crystal; system; theory; remark; stable defect charge state q from VBM to CBM of Si [e]
SiO2 on Si(001) under 1.5% biaxial compression; Si dangling bond (backed by three Si, a model of the Pb1 centre) near the interface, 1.0 Å into the Si from interface 1; DFT (r2SCAN); "one site in one model; shallow levels aren't counted"; 0.00
Si(001)/Si4O5N2 interface; Si dangling bond (backed by three Si, a model of the Pb1 centre) with added H near the interface, 1.1 Å into the Si from interface 2; HISS; "one site in one model; shallow levels aren't counted; a lower structure may be missing"; 0.00
Si dangling bond (Si_3≡Si•) with added O near the HfO2/Si(001) interface; 0.6 Å into the Si from interface 1, the upper (001) face of Si against HfO2; HISS; "one site in one model; shallow levels aren't counted; a lower structure may be missing; the passivant also bonds to other atoms"; -1
dangling bond on an N atom bonded to two Si, near the Si3N4–Si(001) interface; 1.4 Å into the amorphous Si3N4 from interface 2; hybrid DFT (HSE06); "one site in one model; shallow levels aren't counted"; -1
interstitial O near the interface of HfO2/SiO2 on Si(110); 0.7 Å into the amorphous SiO2 from interface 3, the second interface of SiO2 with HfO2, bonded to 1 Hf + 1 O at charge 0, bonded to 3 Hf at charge -2; HISS; "one site in one model; shallow levels aren't counted; the defect moves or rebonds away from this site; its depth differs with its charge"; -2